Calculated properties

With r2SCAN meta-GGA, we obtain for Ga2MgGeO6 in P-1 a net moment of 0.00 μB per atom.

Calculations on ZrNbMn3Al intermetallic in P-3m1 with r2SCAN meta-GGA yield an energy of formation of -0.23 eV per atom.

With r²SCAN+rVV10, we obtain for iron scandium ruthenium telluride (FeSc2RuTe6) in Pmn21 a density of 6.58 g/cm³, an energy above competing phases of 161 meV/atom, a cohesive energy of 4.21 eV/atom and a states at Fermi level of 0.28 per eV per atom.

With HSE06 hybrid DFT, we obtain for Ta2HfSiB2O12 in I41md a Young's modulus in HSE06 of 357 GPa, a shear modulus in HSE06 of 139 GPa and a bulk modulus of 270 GPa.